Calculated properties

Crystal & Space group & System & Theory & Remark & Result \\
\hline
PdAg3 & Pmmn & (100) surface, 11.6 Å film & BLYP & - & density of states within about 0.2 eV of the Fermi level 0.276 states/eV per atom \\
La₄YGa₅ & P4/mmm & (110) face, 5.2 Å thin film & HSE06 & doubtful & density of states within about 0.2 eV of the Fermi level 0.483 states/eV per atom \\
Y₃Co₂Ni & P4/mmm & (110) face, 4.7 Å thin film & r²SCAN+rVV10 & doubtful & density of states within about 0.2 eV of the Fermi level 0.646 states/eV per atom \\
Y₃PdAl₅ & P-62m & (10-10) face, 6.0 Å thin film & HSE06 & - & density of states within about 0.2 eV of the Fermi level 0.782 states/eV per atom \\
CaLaNiCu & Amm2 & (110) surface, 5.7 Å film & r2SCAN & - & density of states within about 0.2 eV of the Fermi level 0.735 states/eV per atom \\
ScNi & Pm-3m & (110) face, 13.3 Å thin film & TM & - & density of states within about 0.2 eV of the Fermi level 0.734 states/eV per atom \\
VAu₈ & I4/mmm & (001) face, 8.0 Å thin film & HSE12s & not the ground state & density of states within about 0.2 eV of the Fermi level 0.313 states/eV per atom; spin polarisation near the Fermi level -4.78 %; largest spin moment on one atom 2.806 μB \\
La₂CuSi & R3m & - & LDA & - & density of states within about 0.2 eV of the Fermi level 0.824 states/eV per atom; mean Fermi velocity 3.100 10⁵ m/s \\
Mg₅Rh₄Ga₂ & P-1 & (001) face, 7.5 Å thin film & optB86b-vdW & - & density of states within about 0.2 eV of the Fermi level 0.437 states/eV per atom \\
NbW₄ & C2/m & (100) face, 13.0 Å thin film & r²SCAN+SOC & - & density of states within about 0.2 eV of the Fermi level 0.567 states/eV per atom \\
Mo₂RuNi & I4/mmm & (100) face, 7.6 Å thin film & PBEsol & - & density of states within about 0.2 eV of the Fermi level 0.902 states/eV per atom \\
SrAuP & I4₁md & - & PBEsol & - & density of states within about 0.2 eV of the Fermi level 0.281 states/eV per atom; shear modulus (Hill average) 36.82 GPa; Young's modulus (Hill average) 95.00 GPa; elastic constant C11 123.9 GPa; elastic constant C12 35.20 GPa; elastic constant C13 53.22 GPa \\